Calculated properties

Task: estimate the r2SCAN result for EuTiSbO6 (space group P312).
Answer: nearest neighbours (Ti–O) 1.97 Å, nearest neighbours (Sb–O) 1.98 Å and nearest neighbours (Eu–O) 2.37 Å

Q: What does r2SCAN+rVV10 give for CaEuCl4 (space group Cmmm, No. 65)?
A: The electron mass (along c) is 0.50 m_e, the electron mass (along a) is 0.79 m_e and the electron mass (along b) is 2.7 m_e.

Q: What does r2SCAN+U give for CoTa2O6 (cobalt tantalate) (space group P321, No. 150)?
A: The mean Bader charge (Co) is 1.44 e, the mean Bader charge (Ta) is 3.05 e and the mean Bader charge (O) is -1.26 e.

Task: estimate the r2SCAN result for LaNi2Al (space group Pmmn, No. 59).
Answer: resistivity times mean free path along worst axis 37.0 ×10⁻¹⁶ Ω m²

Q: What does r2SCAN shifted to the HSE06 gap give for LiNp2MoO8 (space group Cmmm)?
A: The refractive index at 589 nm (along a) is 3.31, the refractive index at 589 nm (along b) is 2.63 and the refractive index at 589 nm (along c) is 2.15.

Q: What does r2SCAN give for CsKSnO3 (space group C2/c)?
A: The mean Bader basin volume (Cs) is 34.2 Å³, the mean Bader basin volume (K) is 18.8 Å³, the mean Bader basin volume (Sn) is 12.4 Å³ and the mean Bader basin volume (O) is 17.3 Å³.

Task: estimate the r2SCAN result for BaZn2Ga2 (space group I4/mmm, No. 139).
Answer: formation energy -0.39 eV/atom

Task: estimate the r2SCAN result for La3Rh2In3 (space group C2/m, No. 12).
Answer: field gradient Vzz (Rh) 22.0 ×10²¹ V/m² and field gradient's asymmetry (Rh) 0.32

Q: What does r2SCAN give for CaY2Se3 (space group Immm, No. 71)?
A: The daylight through a 10 nm film is 86 %, the width of hyperbolic range is 0.00 eV and the mean interband ε2 from 800 to 2500 nm is 9.8.

Q: What does r2SCAN give for Na3Ce2NpS6 (space group C2/m, No. 12)?
A: The distance to the next valence band of its spin is 0.00 eV and the distance to the valence top of the other spin is 2.19 eV.

Q: What does r2SCAN give for CrNp8S17 (space group C2/m, No. 12)?
A: The site moments (Cr) is 2.64 μB.

Task: estimate the r2SCAN result for Mg3CuAu12 (space group P4/mmm, No. 123).
Answer: volume 17.0 Å³/atom